compound	space group	method	incompressibility [GPa]
tetragonal HgGaAlSiAs4	No. 82	r2SCAN+rVV10	74
orthorhombic MnTi2O5	No. 63	r2SCAN+U	179
orthorhombic LaY3Rh3PtSbTe3	No. 38	DFT (r2SCAN)	98
crystalline borazine (B3N3H6)	-	r2SCAN+rVV10	10
trigonal Si6As8Se3	No. 157	r2SCAN+D4	30
orthorhombic Nb3WO5	No. 38	DFT (r2SCAN)	239
half-Heusler MgNiBi	F-43m	r2SCAN+rVV10	81
Mo3B4	Immm	DFT (PBEsol)	327
hexagonal PrCu2Al3	No. 191	DFT (PBEsol)	103
monoclinic Ti2Ta2O9	No. 12	DFT (r2SCAN)	118
monoclinic SrLaMnNbO6	No. 7	r2SCAN+U	147
cubic Rb2MoO4	No. 227	DFT (r2SCAN)	40
cubic TaMn2	No. 227	DFT (r2SCAN)	137
monoclinic SrLa2C6	No. 14	DFT (r2SCAN)	85
hexagonal LiTa2AsTe2	No. 194	DFT (r2SCAN)	74
MgGe2Sb2Se2	R-3m	r2SCAN+rVV10	32
MnCoB2	Pmn21	DFT (r2SCAN)	259
Fe2Co	P-3m1	DFT (r2SCAN)	199
TiMoN2	P63/mmc	DFT (r2SCAN)	323
Hf2ZrN2	R3m	DFT (r2SCAN)	213
V2W2O11	P-1	r2SCAN+U	81
tetragonal TaV5Si2	No. 115	DFT (r2SCAN)	203
triclinic Ga8Te7Se5	No. 1	r2SCAN+rVV10	32
trigonal SrCa3Al2Si6	No. 164	DFT (r2SCAN)	57